First-principles data

With r²SCAN+rVV10, we obtain for Tl2ReBr6 [No. 2] a shortest Re–Br distance of 2.51 Å and a shortest Tl–Br distance of 3.35 Å.
Calculations on Zr2Ni2P3 [No. 12] with r2SCAN yield a shortest Ni–P distance of 2.21 Å and a shortest Zr–P distance of 2.63 Å.
With r²SCAN+rVV10, we obtain for Ba3GeO [No. 74] a shortest Ba–O distance of 2.70 Å and a shortest Ba–Ge distance of 3.26 Å.
With r²SCAN+rVV10, we obtain for AgGeTe4 [P21/m] a shortest Ge–Te distance of 2.72 Å and a shortest Ag–Te distance of 2.77 Å.
With r2SCAN, we obtain for MgCuSi2P4 [I-4] a shortest Si–P distance of 2.25 Å, a shortest Cu–P distance of 2.31 Å and a shortest Mg–P distance of 2.50 Å.
Calculations on La5Pd2As [I4/mcm] with r2SCAN yield a shortest Pd–Pd distance of 3.09 Å, a shortest La–Pd distance of 3.10 Å and a shortest La–As distance of 3.33 Å.
Calculations on In2Se [No. 12] with r²SCAN+rVV10 yield a shortest In–Se distance of 2.75 Å.
Calculations on NaUS3 [P21/m] with r²SCAN+rVV10 yield a shortest U–S distance of 2.43 Å and a shortest Na–S distance of 2.74 Å.
With r2SCAN, we obtain for La3RhSi3 [No. 12] a shortest Si–Si distance of 2.45 Å, a shortest Rh–Si distance of 2.46 Å and a shortest La–Si distance of 3.10 Å.
Calculations on IrGa [C2/m] with r2SCAN yield a shortest Ir–Ga distance of 2.55 Å.
Calculations on Tl3Pb2PaS6 [No. 12] with r²SCAN+rVV10 yield a shortest Pa–S distance of 2.65 Å, a shortest Pb–S distance of 2.94 Å and a shortest Tl–S distance of 3.13 Å.
Calculations on Sc3Ag2Zn4 [No. 12] with r2SCAN yield a shortest Zn–Zn distance of 2.48 Å, a shortest Ag–Zn distance of 2.59 Å and a shortest Sc–Zn distance of 2.96 Å.
With r2SCAN, we obtain for Zr2CoRu [No. 123] a shortest Zr–Co distance of 2.81 Å and a shortest Zr–Ru distance of 2.81 Å.
With r²SCAN+U+rVV10, we obtain for Fe2SbBr8 [No. 12] a shortest Fe–Br distance of 2.33 Å and a shortest Sb–Br distance of 2.75 Å.
Calculations on Th2CuAuAl6 [P4mm] with r2SCAN yield a shortest Cu–Al distance of 2.37 Å, a shortest Au–Al distance of 2.48 Å and a shortest Th–Al distance of 3.20 Å.
Calculations on Sc3HfZn2 [P4/mmm] with r2SCAN yield a shortest Sc–Zn distance of 2.87 Å and a shortest Sc–Hf distance of 3.20 Å.
With r²SCAN+rVV10, we obtain for K2ScNpTe4 [No. 10] a shortest Sc–Te distance of 2.98 Å, a shortest Np–Te distance of 3.13 Å and a shortest K–Te distance of 3.42 Å.
Calculations on Sr2PdPt4Ga3 [P-4m2] with r2SCAN yield a shortest Pt–Ga distance of 2.46 Å, a shortest Pd–Pt distance of 2.66 Å and a shortest Sr–Pt distance of 3.16 Å.
With r²SCAN+U, we obtain for Ba3PaPu2O9 [No. 12] a shortest Pa–O distance of 2.16 Å, a shortest Pu–O distance of 2.19 Å and a shortest Ba–O distance of 2.78 Å.
Calculations on MgIn6Bi2 [No. 15] with r²SCAN+rVV10 yield a shortest In–In distance of 3.03 Å and a shortest Mg–Bi distance of 3.05 Å.
Calculations on Au3InBi [No. 11] with r2SCAN yield a shortest Au–In distance of 2.77 Å and a shortest Au–Bi distance of 2.92 Å.
With r²SCAN+rVV10, we obtain for C22H28N2O4 [No. 2] a shortest H–O distance of 1.03 Å, a shortest C–H distance of 1.08 Å, a shortest C–N distance of 1.28 Å, a shortest C–O distance of 1.34 Å and a shortest C–C distance of 1.38 Å.
With r²SCAN+rVV10, we obtain for C17H9Cl2NO3Zn [No. 2] a shortest H–C distance of 1.08 Å, a shortest C–O distance of 1.25 Å, a shortest N–C distance of 1.34 Å, a shortest C–C distance of 1.36 Å, a shortest N–Zn distance of 2.11 Å and a shortest Zn–Cl distance of 2.23 Å.
Calculations on CsK3Na2As2 [No. 156] with r²SCAN+rVV10 yield a shortest Na–As distance of 3.07 Å, a shortest K–As distance of 3.45 Å, a shortest K–Na distance of 3.46 Å, a shortest K–K distance of 3.47 Å and a shortest Cs–K distance of 3.65 Å.
With r2SCAN, we obtain for PuHfF6 [No. 225] a shortest Hf–F distance of 2.01 Å and a shortest Pu–F distance of 2.45 Å.
Calculations on Ba2FePtO6 [No. 225] with r²SCAN+U yield a shortest Pt–O distance of 2.00 Å, a shortest Fe–O distance of 2.03 Å and a shortest Ba–O distance of 2.85 Å.
Calculations on La2YCu [No. 99] with r2SCAN yield a shortest Y–Cu distance of 2.99 Å, a shortest La–Cu distance of 3.22 Å and a shortest La–La distance of 3.63 Å.
With r2SCAN, we obtain for LaMnZr2N4 [Cmcm] a shortest Mn–N distance of 1.94 Å, a shortest Zr–N distance of 2.12 Å and a shortest La–N distance of 2.52 Å.
With r2SCAN, we obtain for SmCoC2 [No. 38] a shortest C–C distance of 1.37 Å, a shortest Co–C distance of 1.94 Å and a shortest Sm–C distance of 2.69 Å.
With r2SCAN, we obtain for TbCu4Ag [F-43m] a shortest Cu–Cu distance of 2.48 Å, a shortest Cu–Ag distance of 2.93 Å and a shortest Tb–Cu distance of 2.94 Å.
With r2SCAN, we obtain for Co2AuS4 [No. 227] a shortest Co–S distance of 2.26 Å and a shortest Au–S distance of 2.39 Å.
Calculations on LaRu6Ge3Si [No. 187] with r2SCAN yield a shortest Ru–Si distance of 2.48 Å, a shortest Ru–Ge distance of 2.51 Å and a shortest La–Ge distance of 3.12 Å.